Calculated properties

According to r2SCAN, a neutral vacancy on the O sublattice (site 4 of 4) in As2 Cu1 Mn2 O8 (No. 2) (26-atom cell, μ_i = μ_i(pure element)) has a defect formation energy of 2.70 eV.

According to HSE06, a neutral Ti-on-W antisite in Ti2WTa2C5 (R3m) (40-atom cell, from the pure elements) (remark: doubtful: it includes the strain energy of another functional's geometry) has a defect formation energy of -3.03 eV.